Computed values

According to HSE06, Cs2TlVSe4 in I-42m (-0.75% uniaxial deformation along [110]) has a calculated energy gap of 2.58 eV.
According to evGW@r2SCAN, F in P63/m has a calculated energy gap of 14.21 eV.
At the HISS level, CaTi2Ir2 in I4/mmm shows a calculated energy gap of 0.00 eV.
According to HSE06, Sc2PdAu in P4/mmm has a calculated energy gap of 0.00 eV.
At the PBEsol+SOC level, MnNi3Ga2 in P-3m1 (+1.5% biaxial strain in the (0001) plane, other dimensions held) shows a calculated energy gap of 0.00 eV.
At the HSE06 level, VS in Pnma ((001) biaxial strain, ε = +1%) shows a calculated energy gap of 0.00 eV.
According to HSE06, CdZnS2 in Pmn21 (with the lattice vectors of HgZnS2) has a calculated energy gap of 2.48 eV.
At the TPSSh level, Ag2HfWO6 in R-3 shows a calculated energy gap of 2.38 eV.
According to vdW-DF-cx, Au2Ca2BiSb in P-4m2 has a calculated energy gap of 0.00 eV.
At the BEEF-vdW level, Rb2CdF2Cl2 in I4/mmm shows a calculated energy gap of 3.74 eV.
According to PBEsol, ErPdCu4 in F-43m has a calculated energy gap of 0.00 eV.
In experiments on unstrained CdS (phase not stated), the band gap is 2.4 eV (bulk crystal). At the HSE06 level, rock-salt CdS in Fm-3m (+1.5% uniaxial strain along [001]) shows a calculated energy gap of 1.15 eV.
According to HSE12s+SOC, Hf2BSe MAX phase (with the lattice vectors of Hf2CSe) has a calculated energy gap of 0.00 eV.
In experiments on SiSe2 (phase not stated), the band gap is 2.4 eV. At the rev-vdW-DF2 level, SiSe2 in C222 shows a calculated energy gap of 0.73 eV.
At the HSE06 level, RhIrCu4 in P4/mmm shows a calculated energy gap of 0.00 eV.
Measurements on unstrained InP (sphalerite, F-43m) find a band gap of 1.35 eV (at Γ). According to PBEsol, InP ((110) biaxial strain, ε = -1.5%) has a calculated energy gap of 0.59 eV.
At the DD-PBE0 level, YScIn2N4 in C2/m (-2.4% biaxial strain in the (001) plane) shows a calculated energy gap of 2.87 eV.
In experiments on unstrained SnO2 (rutile, P42/mnm), the band gap is 3.7 eV. At the PBEsol level, rutile SnO2 in P42/mnm ([100] axis strained by +2.4%, remaining dimensions unchanged) shows a calculated energy gap of 0.72 eV.
According to LDA, Ge5SnS5Te in P3m1 (-3.6% biaxial strain in the (0001) plane) has a calculated energy gap of 0.00 eV.
At the HSE06+D3 level, In2TeS4 in C2/m shows a calculated energy gap of 1.73 eV.
At the HSE06 level, PtZnSi4N4 in P42/mcm shows a calculated energy gap of 2.47 eV.
According to r²SCAN, AlCo2Ga in Fm-3m has a calculated energy gap of 0.00 eV.
According to optB86b-vdW, NiPt4 in C2/m has a calculated energy gap of 0.00 eV.
According to r2SCANh, NaRuF6 in R-3 ((0001) biaxial strain, ε = +1%) has a calculated energy gap of 3.25 eV.